Compound & Symmetry & System & experimental value & Theory & Remark & Result \\
\hline
orthorhombic CaCsTe$_3$Y & Cmcm, #63 & sulfur replacing tellurium (4-fold site), 1 out of 18 & - & HSE06 & - & calculated widest gap near the Fermi level 2.324 eV; calculated gap between filled and empty levels 2.324 eV \\
tetragonal ordered Sn$_{0.5}$Ge$_{0.5}$O$_2$(0 0 1) & I4$_1$/a, #88 & 10.7-Å-thick slab & - & HSE06@PBE & - & ionization potential 9.17 eV \\
BiSbSe3 & R3m & sheet, 3 layers & - & r2SCAN+D4 & doubtful & ionization potential 5.51 eV \\
cubic Mo(0 0 1) & Im-3m, #229 & 9.5-Å-thick slab & work function = 4.53 eV (bcc, single crystal, (001) face) & r²SCAN & - & work function 3.77 eV \\